Computed values

DFT-r2SCAN predicts that monoclinic Li2PbS2Se2Sn in C2, monoclinic has an enthalpy of formation of -0.9 eV per atom.

r2SCAN+rVV10 gives tetragonal Ba2H5Ir in I4mm, tetragonal (remark: doubtful: it includes the strain energy of another functional's geometry) an enthalpy of formation of -0.7 eV per atom.

rVV10 gives hexagonal AsNa3Sb2Sr3 in P-62m, hexagonal an enthalpy of formation of -0.9 eV per atom.

DFT-PBEsol predicts that trigonal Ga2MgPt2Sc in P-3m1, trigonal has an enthalpy of formation of -0.9 eV per atom.

r2SCAN+SOC gives Ba4Cd2Bi3As in Cm an enthalpy of formation of -1.0 eV per atom.

DFT-PBEsol gives monoclinic Al2As5In4N in Pm, monoclinic an enthalpy of formation of -0.2 eV per atom.

DFT-PBEsol gives monoclinic Li2SbTe4Y in P2/m, monoclinic an enthalpy of formation of -0.9 eV per atom.

r2SCAN+D4 predicts that trigonal AlAsSeSi in P3m1, trigonal has an enthalpy of formation of -0.5 eV per atom.

WC gives orthorhombic barium germanate in P212121, orthorhombic (remark: doubtful: it includes the strain energy of another functional's geometry) an enthalpy of formation of -2.4 eV per atom.

DFT (LDA) gives orthorhombic AuBi3Cu2Sr6 in Immm, orthorhombic (remark: doubtful: it includes the strain energy of another functional's geometry) an enthalpy of formation of -0.6 eV per atom.

DFT-PBEsol gives monoclinic ordered Ba0.25Sr0.75AuSb in C2/m, monoclinic an enthalpy of formation of -0.9 eV per atom.

TM predicts that tetragonal GaLa2Rh in P4/mmm, tetragonal has an enthalpy of formation of -0.5 eV per atom.

DFT-PBEsol predicts that triclinic ordered Lu2Se2.5S0.5 in P-1, triclinic has an enthalpy of formation of -1.8 eV per atom.

RPA@r2SCAN predicts that rhombohedral F6InRh in R-3, rhombohedral has an enthalpy of formation of -2.1 eV per atom.

PET-OMat-S (machine-learned potential) gives trigonal ordered Li3As0.5P0.5 in P-3m1, trigonal ((2+2) SL) an enthalpy of formation of -0.7 eV per atom.

PET-OMat-S (machine-learned potential) predicts that rhombohedral ordered Mg0.5Zn0.5Se in R3m, rhombohedral has an enthalpy of formation of -1.0 eV per atom.